Calculated properties

## cubic In₂PdPt in Fm3̄m, no. 225
r2SCAN meta-GGA results
real permittivity ε′ at 633 nm: -2.0
imaginary dielectric function ε2(633 nm): 5.8

## Sr2AgZn3Sn4 in P-4m2
r2SCAN meta-GGA results
real permittivity ε′ at 633 nm: 3.6
imaginary dielectric function ε2(633 nm): 21

## cubic NdRu₄Sb₁₂ in Im3̄, no. 204
r2SCAN meta-GGA results
real permittivity ε′ at 633 nm: 17
imaginary dielectric function ε2(633 nm): 19

## monoclinic AlRuSc₄ in C2/c, no. 15
r2SCAN meta-GGA results
real permittivity ε′ at 633 nm: -1.8
imaginary dielectric function ε2(633 nm): 15

## rhombohedral Ba₂Cu₂Rh in R3̄m, no. 166
r2SCAN+rVV10 results
real permittivity ε′ at 633 nm: -0.24
imaginary dielectric function ε2(633 nm): 8.9

## V2Ir2Pd in P4/mbm
r2SCAN meta-GGA results
real permittivity ε′ at 633 nm: 8.6
imaginary dielectric function ε2(633 nm): 34

## Mg2Ag3In in Cmmm
r2SCAN meta-GGA results
real permittivity ε′ at 633 nm: -12
imaginary dielectric function ε2(633 nm): 26

## orthorhombic Ga₇Ir₂Y₃ in Cmmm, no. 65
r2SCAN meta-GGA results
real permittivity ε′ at 633 nm: -4.6
imaginary dielectric function ε2(633 nm): 21

## orthorhombic NiRuY₃ in Pmmn, no. 59
r2SCAN meta-GGA results
real permittivity ε′ at 633 nm: -1.4
imaginary dielectric function ε2(633 nm): 21

## cubic KPd₄Sr in F4̄3m, no. 216
r2SCAN meta-GGA results
real permittivity ε′ at 633 nm: -4.2
imaginary dielectric function ε2(633 nm): 15

## tetragonal Ir₃PdY₄ in P4/mmm, no. 123
r2SCAN meta-GGA results
real permittivity ε′ at 633 nm: -6.8
imaginary dielectric function ε2(633 nm): 10

## monoclinic Ag₃BaSb₂ in C2/m, no. 12
r2SCAN+rVV10 results
real permittivity ε′ at 633 nm: 9.7
imaginary dielectric function ε2(633 nm): 14

## tetragonal Au₂CaPd₆ in P4₂/mnm, no. 136
r2SCAN meta-GGA results
real permittivity ε′ at 633 nm: -5.5
imaginary dielectric function ε2(633 nm): 17

## orthorhombic Cu₃GaSc₂ in Fmmm, no. 69
r2SCAN meta-GGA results
real permittivity ε′ at 633 nm: -9.7
imaginary dielectric function ε2(633 nm): 12

## Ca6MgNi in R-3m
r2SCAN meta-GGA results
real permittivity ε′ at 633 nm: -9.0
imaginary dielectric function ε2(633 nm): 4.7

## tetragonal FeMoNi₂ in I4/mmm, no. 139
r2SCAN meta-GGA results
real permittivity ε′ at 633 nm: 7.9
imaginary dielectric function ε2(633 nm): 33